Simulation summary

The point defect Al_i in cubic yttria (atoms exchanged with reservoirs of the pure elements) was studied in r2SCAN with HSE06 band edges (remark: a lower state may be missing; an unsure finite-size correction; not checked against measurements), where its E_form (E_F at midgap) equals -0.64 eV and its energetically most favorable charge state, Fermi level halfway between VBM and CBM equals 3 e.
The etch step (*O)3Si(CH3) + HF(g) + H2O(g) → (*O)3SiF + CH4(g) + H2O(g) (HF replacing CH3, with H2O as the proton's relay) on amorphous SiO2 with 4.1 Si-CH3 per nm² (four-coordinate silicon site, initial bond distances 1.62, 1.64 and 1.67 Å to oxygen and 1.85 Å to carbon, 1.45 nm² cell) was studied in rev-vdW-DF2//r2SCAN+rVV10 (remark: r2SCAN+rVV10 missed its lab check on barriers; a lower path may exist; may include the release of crowding strain; one patch of a glass that a learned potential made; one site of one small amorphous model), where its barrier height measured from the adsorbed state equals 2.23 eV, its E_TS relative to the separated reactants equals 1.30 eV and its backward barrier from the adsorbed product state equals 3.22 eV.
Within scalar-relativistic PBE0, an isolated pair of neutral Mg and Br atoms (lowest electronic state found, classical scattering by the repulsive part of the potential, by centre-of-mass energy) (remark: not checked against measurements) is found to have a momentum-transport cross section for collisions at 100 eV of 3.35 Å².
Within HSE06 on r2SCAN geometries, an In atom (bonded to 6 O at 2.08 to 2.37 Å) in amorphous In-Ga-Zn-O (In:Ga:Zn = 10:1:1) (quenched structure 1, no defects) (remark: such values missed their lab check, which had only other elements; a learned potential made the glass) is found to have a ¹¹⁵In NQCC (C_Q) of -204 MHz.
An In atom (bonded to 5 O at 2.06 to 2.31 Å) in non-crystalline In-Zn oxide of metal composition In:Zn = 5:1 (quenched structure 2, no defects) was studied in LAK on r2SCAN geometries (remark: such values missed their lab check, which had only other elements; a learned potential made the glass), where its ¹¹⁵In NQCC (C_Q) equals 200 MHz.
The point defect Fe_i in zinc-blende Si0.5Ge0.5 (an ordered alloy, charge +1, spin 3/2, about C3v symmetry, nucleus: Si with 4 Ge at 2.40 Å, 4.62 Å from the atom with the most spin, mean of 3 alike) was studied in DD-PBE0 on HSE06 geometries, where its integrated spin magnetization in the atom's Voronoi volume equals 0.005 electrons.
Within HSE06 on r2SCAN+rVV10 geometries, GaN:Sc (16.7 cat%), layered hexagonal structure with the layers fixed flat (film constrained in plane to the (0001) net of the wurtzite phase, equibiaxial strain -3%, alloy modeled by one Ga40Sc8N48 SQS) (remark: not checked against measurements) is found to have a film energy relative to the wurtzite-type film of 587.1 meV per formula unit.
An O atom (bonded to 2 Ga and 2 Zn; to 2 Ga and 1 Zn without the defect; 3.44 Å from the defect) at interstitial H (charge -1; as a hydroxyl; nearest metals Zn at 2.3 Å, Zn at 2.4 Å, Ga at 2.6 Å, Ga at 2.6 Å and Ga at 2.9 Å) in non-crystalline Ga-Zn oxide of metal composition Ga:Zn = 1:2 was studied in LAK on r2SCAN geometries (remark: such values missed their lab check; a learned potential made the glass; metals trap two of the electrons, and in HSE06 such forms are almost never as stable as charge +1), where its ¹⁷O quadrupole coupling C_Q (eQV_zz/h) equals 3.32 MHz.
the gas-phase abstraction RhCl3 + H → RhCl2 + HCl was studied in PW6B95-D3(BJ)//ωB97X-D3(BJ) (remark: the same calculation in ωB97M-V missed its lab check on activation energies; a ground state's spin is unsure), where its activation enthalpy ΔH‡ at 298 K (quartet pathway, relative to isolated reactants) equals -166.2 kJ/mol.
Within rev-vdW-DF2, Cp adsorbed on Ru(10-15) is found to have a net Bader charge of the adsorbate of -0.35 e, a work-function difference between the surface with and without the adsorbate, one adsorbate per 1.35 nm² of -0.48 eV and a maximum harmonic vibrational wavenumber of the adsorbate of 3111 cm-1.
Y on B's site in zinc-blende BP (space group F-43m) (neutral, Y relaxed off the site) was studied in r2SCAN + T-matrix and Boltzmann transport (remark: this method missed its lab check; may not be converged in the phonon mesh), where its defect density required to reduce the lattice thermal conductivity by 10% at 300 K equals 1.2e+18 cm⁻³ and its defect density required to reduce the lattice thermal conductivity by 50% at 300 K equals 2e+19 cm⁻³.
the gas-phase dissociative electron attachment e⁻ + CF3CF2CH3 → CH3CF2 + CF3⁻ (parent molecule: 1,1,1,2,2-pentafluoropropane) was studied in CCSD(T)//ωB97X-D3(BJ) (remark: not checked against measurements), where its reaction threshold energy from thermochemistry at 0 K equals 2.39 eV.